Computed values

Task: estimate the HSE06 on r2SCAN geometries result for an In atom (bonded to 5 O and 1 H; to 6 O without the defect; 2.29 Å from the defect) at an O vacancy holding two H (charge +2; as one H on metal and a hydroxyl; the missing O was bonded to 2 In and 1 Ga; nearest metals Ga at 1.8 Å, In at 2.3 Å, In at 2.4 Å, Ga at 3.2 Å and In at 3.4 Å) in a-InGaZnO4 at a low density of 5.24 g/cm³ (remark: such values missed their lab check, which had only other elements; a learned potential made the glass).
Answer: quadrupole coupling C_Q of ¹¹⁵In -158 MHz

Task: estimate the optB88-vdW//r2SCAN+rVV10 result for MoCl5 adsorbed on clean Rh(111) (simulation cell cross-section 0.99 nm²) (remark: not checked against measurements; its electronic state is in doubt; r2SCAN+rVV10's magnetism here may be an artefact).
Answer: molecular adsorption energy (negative if bound) -4.23 eV

Task: estimate the harmonic transition-state theory on RPBE//rev-vdW-DF2 result for Si2Cl6* → SiCl2SiCl3* + Cl* on the Si-terminated NbSi2(10-12) surface (remark: the reactant is unbound in this method, so this means little).
Answer: log10 of the forward rate constant in s⁻¹ (200 °C) 4.7, log10 of the forward rate constant in s⁻¹ (300 °C) 6.0 and log10 of the forward rate constant in s⁻¹ (400 °C) 6.9

Q: What does PBEsol on HSE06 geometries give for the C interstitial paired with substitutional Au in diamond cubic elemental silicon (Fd-3m) (charge -2, spin 1/2, about Cs symmetry, nucleus: Si with 4 Si at 2.34 to 2.36 Å, 3.23 Å from the atom with the most spin, mean of 2 alike) (remark: another electronic state than HSE06's; the isotropic part lacks core polarization)?
A: The isotropic ²⁹Si hyperfine coupling a is 0.21 MHz and the axial ²⁹Si hyperfine coupling b (A∥ = a + 2b) is -0.30 MHz.